Simulation summary

With rev-vdW-DF2, we obtain for the Rh cluster of 6 atoms on β-Si3N4(10-10) carrying 4.5 NH2/nm² and 4.5 NH/nm² (most stable configuration found, no reaction with the surface) (remark: the same calculation in r2SCAN+rVV10 missed its lab check; an atom lies within the surface; may include a change of the surface itself) an energy gain per atom on clustering of isolated adatoms (positive if clustering is favorable) of 1.65 eV. Calculations on Re_4 cluster on monolayer MoSe2 (most stable configuration found, no reaction with the surface) with r²SCAN+rVV10 (remark: this method missed its lab check; rests on an intact structure that is metastable against reacting with the surface) yield an energy gain per atom on clustering of isolated adatoms (positive if clustering is favorable) of 2.66 eV, a reaction energy for cluster(N) → cluster(N−1) + isolated adatom, all adsorbed of 3.99 eV, an E_form per atom (vs. bulk metal) of 4.01 eV, an E_b/n relative to isolated gas-phase atoms (positive = bound) of 3.95 eV and a reaction energy for dissociation into adsorbed fragments of 2 and 2 atoms of 4.63 eV.